{"formula": "low-density non-crystalline InGaZnO4 (mass density 5.24 g/cm³)", "case": "O atom (bonded to 2 In and 1 Ga; 3.19 Å from the defect) at an O vacancy holding two H (charge 0; as two H on metals; the missing O was bonded to 2 In and 2 Zn; nearest metals Zn at 2.1 Å, In at 2.2 Å, Zn at 2.6 Å, In at 3.2 Å and Ga at 3.4 Å)", "xc": "DFT-r2SCAN", "remark": "not checked against measurements; a learned potential made the glass; includes a lasting rearrangement of the glass; with the core hole its sign may differ", "initial-state chemical shift of the O 1s binding energy from its mean in the defect-free film [eV]": 0.02, "O 1s BE shift (initial state only, same atom, defective minus pristine) [eV]": -0.01}
{"formula": "interstitial O near the interface of amorphous HfO2 on amorphous InGaZn4O7", "case": "7.1 Å into the amorphous InGaZn4O7 from interface 1, bonded to 1 In + 1 O + 1 Zn at charge 0, bonded to 1 Ga + 1 In + 1 Zn at charge -2", "xc": "DFT-r2SCAN", "remark": "one site in one model; the glass itself may hold the carrier; the defect moves or rebonds away from this site; not converged with the cell's size; the same calculation in HSE06 missed its lab check", "(0/-2) charge transition level above the VBM of amorphous InGaZn4O7 [eV]": 0.70}
{"formula": "TiSi2", "sg": "Cmcm", "case": "Ti-Si divacancy", "xc": "DFT-r2SCAN", "remark": "not checked against measurements", "complex binding energy (positive if bound) for Si vacancy and Ti vacancy [eV]": -0.19}
{"formula": "the reaction CH3NC* + O* → CH2NC* + OH* on Co(0001)", "xc": "optB88-vdW//rev-vdW-DF2", "remark": "not checked against measurements", "reaction energy for separately adsorbed reactants and products [eV]": 0.68}